DFT results

Rb₃NiO₂ (P4₂/mnm) (no spin) was studied in SCAN, where its density of states within about 0.4 eV of the Fermi level equals 0.930 states/eV per atom.
NbMo₃Se₇Te (P3m1) (-1% biaxial strain in the (0001) plane) was studied in r2SCAN-L, where its density of states within about 0.4 eV of the Fermi level equals 0.292 states/eV per atom.
Within optB86b-vdW, Fe6In2SnPb3 (Imm2) (remark: not the ground state) is found to have a density of states within about 0.4 eV of the Fermi level of 0.755 states/eV per atom, a spin polarisation near the Fermi level of -34.09 % and a largest spin moment on one atom of 2.213 μB.
Within LDA, NbW3SSe7 (P3m1) is found to have a density of states within about 0.4 eV of the Fermi level of 0.236 states/eV per atom.
CoNi7Si2Ge2 (Pm) (at 5 GPa) was studied in WC, where its density of states within about 0.4 eV of the Fermi level equals 0.454 states/eV per atom.
Within PBEsol, FeCoPt4 (P21/m) is found to have a density of states within about 0.4 eV of the Fermi level of 1.054 states/eV per atom, a spin polarisation near the Fermi level of -25.49 % and a largest spin moment on one atom of 3.043 μB.
CaYCo (Cmcm) (no spin) was studied in PBEsol, where its density of states within about 0.4 eV of the Fermi level equals 1.247 states/eV per atom and its energy relative to the ferromagnetic start equals -0.78 meV per Co atom.
VPbO₂ (R3̄m) (spins up-up-down-down) was studied in LDA, where its density of states within about 0.4 eV of the Fermi level equals 0.894 states/eV per atom and its largest spin moment on one atom equals 1.226 μB.
Sc₆Ag₂Ga₃Sn (I4mm) was studied in r2SCAN-L, where its density of states within about 0.4 eV of the Fermi level equals 0.761 states/eV per atom.
Hf₃V₂Se₉Te (P3m1) was studied in MS-B86bl, where its density of states within about 0.4 eV of the Fermi level equals 0.318 states/eV per atom, its spin polarisation near the Fermi level equals 62.85 % and its largest spin moment on one atom equals 1.480 μB.
Within OFR2, U₂Fe₃Al (P6₃/mmc) (remark: doubtful) is found to have a density of states within about 0.4 eV of the Fermi level of 1.392 states/eV per atom, a spin polarisation near the Fermi level of -23.39 % and a largest spin moment on one atom of 1.208 μB.
Within HSE06, W₂CoRh (P1) is found to have a density of states within about 0.4 eV of the Fermi level of 0.641 states/eV per atom.